Computed values

With r2SCAN, we obtain for the Nb2Si(101) surface (I4/mcm, tetragonal) (9.8 Å film) a surface energy of 2.5 J/m2.
Calculations on MnAl6 (Cmcm) with LDA yield a density of states within about 0.4 eV of the Fermi level of 0.327 states/eV per atom.
With r²SCAN+SOC, we obtain for a neutral N interstitial in Hf2AlN MAX phase (P63/mmc) (32-atom cell, from the pure elements) (remark: doubtful: it includes the strain energy of another functional's geometry) a formation energy of -0.7 eV.
Calculations on Ta_Ti in ScTiNi4Al2 (P4/mmm, tetragonal) (1 in 4) with r2SCAN yield a lattice constant a of 4.196 Å, a lattice constant c of 5.962 Å, a mean distance from the doped site to its 8 nearest neighbours of 2.532 Å and a change in volume per atom of 0.680 %.
Calculations on a neutral O interstitial in GaAl7Sb8 (Cm) (32-atom cell, from the pure elements) with PBEsol yield a formation energy of -1.8 eV.
Calculations on AlGaGe2O7 (Cc) with TPSS (remark: doubtful) yield a hole mass (harmonic mean over directions) of 4.565 m_e.
Calculations on AlGa3P2As2 (I4/mmm, tetragonal) with MACE-MPA-0 (machine-learned potential) (remark: doubtful: the cell and its end members may not have kept one structure) yield an energy of mixing from Al2PAs and Ga2PAs in the P4/mmm structure of 7.520 meV/atom.
Calculations on Ag3Cu (P4/nmm) with mTASK yield a density of states within about 0.2 eV of the Fermi level of 0.253 states/eV per atom.
With HISS, we obtain for the Ti2PdN(11-20) surface (R-3m, rhombohedral) (7.3 Å film) (remark: doubtful: it includes the strain energy of another functional's geometry) a surface energy of 2.2 J/m2.
With r2SCAN, we obtain for Ce2Ni2Al3Si5 (Cm, monoclinic) (remark: doubtful: the average over energy may be far from the value at the Fermi level itself, and can even change the other way) a density of states within about 0.4 eV of the Fermi level of 0.813 states/eV per atom.
Calculations on W_Cu in CuBC4N4 (P-43m, cubic) (1 in 4) with r²SCAN+rVV10 yield a substitution energy of 3.5 eV.
With r²SCAN+rVV10, we obtain for the Sc3CoCu2(101) surface (P4/mmm, tetragonal) (9.0 Å film) a net magnetic moment of 0.0 μB/atom.
With r2SCAN, we obtain for neutral v_Cs in CsAsH2 (Cm, monoclinic) (48-atom cell) (remark: doubtful: the moment doesn't fit the electron count, so bands are partly filled on this k-mesh) a net spin moment of the cell of 0.777 μB and a largest spin moment on one atom of 0.053 μB.
Calculations on Pb2Sn2STe3 (C2/m) with HSE06 yield a calculated band gap of 0.5 eV.
With optB88-vdW, we obtain for neutral v_Al (site 1 of 3) in Ru6Al5P (Immm, orthorhombic) (24-atom cell, from the pure elements) (remark: doubtful: it includes the strain energy of another functional's geometry) a formation energy of 3.1 eV.
With LDA, we obtain for the NiAl4(110) surface (I4/mmm, tetragonal) (3.9 Å film) a density of states within about 0.2 eV of the Fermi level of 0.528 states/eV per atom.